Computed values

Crystal; Theory; Remark; Electron barrier from the lower sheet into the upper [eV]
PtSeTe on PtTeS; r2SCAN+rVV10 with HSE06 band edges; unreliable, as it has next to no gap; 1.09
1L-Mo0.25W0.75Te2/1L-MoSe2; r2SCAN+rVV10 with HSE06 band edges; -; 0.155
1L-LaOI/1L-ZrSSe; r2SCAN+rVV10 with HSE06 band edges; -; 2.45
1L-WTeSe/1L-WSSe; r2SCAN+rVV10 with HSE06 band edges; -; -0.568
1L-Ca(OH)2/1L-HgI2; r2SCAN+rVV10 with HSE06 band edges; -; 2.92
MoSeS on WSe2; r2SCAN+rVV10 with HSE06 band edges; -; -0.799
ZrSeS on MoSi2N4; r2SCAN+rVV10 with HSE06 band edges; -; -1.33
1L-ZrS3/1L-WS2; r2SCAN+rVV10 with HSE06 band edges; -; -0.764
BiOBr on PtTeS; r2SCAN+rVV10 with HSE06 band edges; -; 0.425
antimonene on ZnPS3; r2SCAN+rVV10 with HSE06 band edges; -; -0.0296
MgI2 on Mo0.5W0.5S2; r2SCAN+rVV10 with HSE06 band edges; -; 1.50
1L-YOI/1L-PtSeS; r2SCAN+rVV10 with HSE06 band edges; -; 2.16
1L-WS2/1L-MoSi2N4; r2SCAN+rVV10 with HSE06 band edges; -; -0.216
1L-HfS2/1L-HfNI; r2SCAN+rVV10 with HSE06 band edges; -; -1.01
1L-PtSeS/1L-MoS2; r2SCAN+rVV10 with HSE06 band edges; -; -0.411
1L-PbI2/1L-CdI2; r2SCAN+rVV10 with HSE06 band edges; -; -0.699
1L-CdI2/1L-HfNBr; r2SCAN+rVV10 with HSE06 band edges; -; 0.484
1L-SnS2/1L-In2Se3-tet; r2SCAN+rVV10 with HSE06 band edges; -; -0.906
InSe on PtS2; r2SCAN+rVV10 with HSE06 band edges; -; 0.177
1L-CH/1L-MgAl2S4; r2SCAN+rVV10 with HSE06 band edges; -; 1.89
BN on In2Se3-down; r2SCAN+rVV10 with HSE06 band edges; -; 2.95
1L-ZrS2/1L-MoTeSe; r2SCAN+rVV10 with HSE06 band edges; -; -0.745
1L-InOCl/1L-HfSe3; r2SCAN+rVV10 with HSE06 band edges; -; 0.159
MoSi2N4 on WSTe; r2SCAN+rVV10 with HSE06 band edges; -; -0.678
Sb2Te2Se on In2Se3-tet; r2SCAN+rVV10 with HSE06 band edges; -; -0.547
WSe2 on ZrSe3; r2SCAN+rVV10 with HSE06 band edges; -; 1.03
1L-HfS3/1L-PtSTe; r2SCAN+rVV10 with HSE06 band edges; -; -0.836
1L-GeI2/1L-PtO2; r2SCAN+rVV10 with HSE06 band edges; -; 1.06
YOI on Bi2Te2S; r2SCAN+rVV10 with HSE06 band edges; -; 2.47
1L-PtO2/1L-HgI2; r2SCAN+rVV10 with HSE06 band edges; -; -0.813
Mg(OH)2 on WSTe; r2SCAN+rVV10 with HSE06 band edges; -; 1.95
1L-BiOCl/1L-CdPSe3; r2SCAN+rVV10 with HSE06 band edges; -; -0.835